Computed values

| crystal | case | theory | remark | result |
|---|---|---|---|---|
| (Mg, Zr) co-doped layered hexagonal GaN with 8.33% Mg and 8.33% Zr on the cation sites, layers held flat | εxx = εyy = -2% referred to the wurtzite phase's (0001) plane, one SQS realization, Ga40Mg4Zr4N48 | HSE06 on r2SCAN+rVV10 geometries | this method missed its lab check | calculated E_gap (counting any defect levels) 3.02 eV |
| perovskite SrZrO3 with 1 Mg for Zr and 2 Nb for Zr in 8 formula units | lowest arrangement found, stress-free, space group P-1 | r2SCAN+rVV10 | not checked against measurements | calculated E_gap 3.40 eV |
| bilayer of GaSe-type Ga2SeTe (Te-Ga-Ga-Se from the bottom) on ZrSe2 in AbC AbbA stacking | site letters run upward, cations lowercase and anions uppercase, layers constrained to equal in-plane lattice constants | HSE06 on r2SCAN+rVV10 geometries | not checked against measurements | calculated E_gap 0.47 eV |
| perovskite BaTiO3 with 1 In for Ti and 1 Nb for Ti in 8 formula units | lowest arrangement found, stress-free, space group Cm | DFT-LDA | not checked against measurements | calculated E_gap 1.92 eV |
| AcBbA BcCaB-stacked bilayer In2S3 (α-In2Se3 structure) with the tetrahedral sides facing each other | biaxially strained by -2%, stacking written from the bottom layer up, anion sites capitalized | rev-vdW-DF2 with spin-orbit coupling | not checked against measurements; a layer's own planes slip at some shifts, so it may keep its form only by symmetry | calculated E_gap 0.91 eV |
| O-deficient Sr-doped monoclinic HfO2 (P21/c), 3.12% of cations replaced by Sr, 1.56% of O sites vacant to balance the dopant and 3.12% more vacant and uncompensated | zero external stress, random alloy modelled by one Hf31SrO61 SQS | HSE | not checked against measurements | calculated E_gap (counting any defect levels) 1.82 eV |
| In-doped wurtzite ZnO with In on 12.5% of cation sites and charge-compensating vacancies on 6.25% of cation sites | unstressed, one Zn39In6O48 SQS, uniform polarity inversion across the flat-layer hexagonal state | HSE06 on r2SCAN+rVV10 geometries | - | calculated E_gap (at the transition state) 2.54 eV |
| AbbA BccB-stacked GaSe-type In2SSe bilayer, upper layer S-In-In-Se and lower layer Se-In-In-S from the bottom | site letters run upward through the stack, cations lowercase and anions uppercase | HSE06 on r2SCAN+rVV10 geometries | not checked against measurements | calculated E_gap 2.09 eV |
| a bilayer of BiTeI (Te-Bi-I from the bottom) on BiTeI (I-Bi-Te from the bottom) in AcB CaB stacking | sites lettered from the bottom, anions in capitals | HSE06 on r2SCAN+rVV10 geometries | not checked against measurements | calculated E_gap 1.67 eV |
| Be+Zr co-substituted AlN in the zinc blende structure (cation site fractions: Be 16.7%, Zr 16.7%) | zero external stress, random alloy modelled by one Al32Be8Zr8N48 SQS | HSE06 on r2SCAN+rVV10 geometries | this method missed its lab check | calculated E_gap (counting any defect levels) 3.43 eV |
| Pbcn-phase HfO2 with Sc and W substituting 12.5% and 6.25% of the cations, respectively | zero external stress, random alloy modelled by one Hf26Sc4W2O64 SQS | HSE06 on r2SCAN+rVV10 geometries | not checked against measurements | calculated E_gap (counting any defect levels) 4.25 eV |
| wurtzite AlN doped with Y (25% of all cation sites), with the dopants filling adjacent c-planes in sequence | stress-free conditions, Al36Y12N48 computational cell, concerted polarization reversal of the whole cell via the layered hexagonal geometry | HSE06 on r2SCAN+rVV10 geometries | - | calculated E_gap (at the transition state) 2.58 eV |
| wurtzite AlN co-doped with Mg (8.33% of cation sites) and Ti (8.33% of cation sites) | ε = -2% (biaxial), (0001) film, Al40Mg4Ti4N48 SQS supercell, collective wurtzite-to-wurtzite inversion via the layered-hexagonal geometry | HSE06 on r2SCAN+rVV10 geometries | - | calculated E_gap (at the transition state) 2.29 eV |
| antipolar orthorhombic (Pbca) ZrO2 co-doped with 6.25 cat.% Mg and 12.5 cat.% Nb | zero external stress, random alloy modelled by one Zr26Nb4Mg2O64 SQS | r2SCAN+rVV10 | not checked against measurements | calculated E_gap (counting any defect levels) 3.16 eV |
| zinc blende BeO | fully relaxed cell | HSE06 on r2SCAN+rVV10 geometries | this method missed its lab check | calculated E_gap 8.68 eV |
| Al-doped layered hexagonal ZnO with charge-compensating cation vacancies (Al on 4.17%, vacancies on 2.08% of cation sites), layers held flat | zero external stress, random alloy modelled by one Zn45Al2O48 SQS | HSE06 on r2SCAN+rVV10 geometries | this method missed its lab check | calculated E_gap (counting any defect levels) 2.71 eV |
| m-phase HfO2 (P21/c) containing strontium at 6.25% and molybdenum at 6.25% of all cations | zero external stress, random alloy modelled by one Hf28Sr2Mo2O64 SQS | HSE | not checked against measurements | calculated E_gap (counting any defect levels) 3.54 eV |
| vacancy-compensated Y-doped Pca2₁ ZrO2, Y on 12.5% of cation sites and vacancies on 3.12% of O sites | epitaxially strained to the (111) plane of the polar phase at 0% biaxial strain, in its own lowest-energy orientation, single Zr28Y4O62 SQS | DFT-LDA | not checked against measurements | calculated E_gap (counting any defect levels) 3.45 eV |
| monolayer ZrS2 supported by a polar CuGaP2Se6 monolayer | ZrS2 on the polar layer's Cu-free face, √3×√3 on 1×1 cells twisted by 30°, polar layer strained to fit with its dipole pointing away from the interface | r2SCAN+rVV10 | not checked against measurements | calculated E_gap 0.81 eV |
| monoclinic (P21/c) ZrO2 with V on 3.12% of the cation sites and N on 1.56% of the anion sites | stress-free, one quasi-random Zr31VO63N cell | HSE | not checked against measurements | calculated E_gap (counting any defect levels) 4.03 eV |
| polar orthorhombic (Pca21) Hf0.5Zr0.5O2 with Ti on 12.5% of the cation sites | epitaxially strained to the (111) plane of the polar phase at -2% biaxial strain, in its own lowest-energy orientation, single Hf14Zr14Ti4O64 SQS | GGA-PBEsol | not checked against measurements | calculated E_gap (counting any defect levels) 3.03 eV |
| antipolar orthorhombic (Pbca) Hf0.5Zr0.5O2 with Al on 6.25% of the cation sites, Ti on 3.12% of the cation sites and compensating vacancies on 1.56% of the O sites | stress-free, one quasi-random Zr15Hf14Al2TiO63 cell | HSE06 on r2SCAN+rVV10 geometries | not checked against measurements | calculated E_gap (counting any defect levels) 4.67 eV |
| La:HfO2 in the antipolar Pbca phase, 12.5 cation% La, with compensating V_O on 3.12% of O sites | epitaxially strained to the (111) plane of the polar phase at 0% biaxial strain, in its own lowest-energy orientation, single Hf28La4O62 SQS | r²SCAN | not checked against measurements | calculated E_gap (counting any defect levels) 4.38 eV |
| 1L-NbOBr2 in the NbOI2-type phase | +2% uniaxial strain along the halogen-bridged axis, other axis clamped, relaxed from a polar start | r2SCAN+rVV10 | not checked against measurements | calculated E_gap 1.03 eV |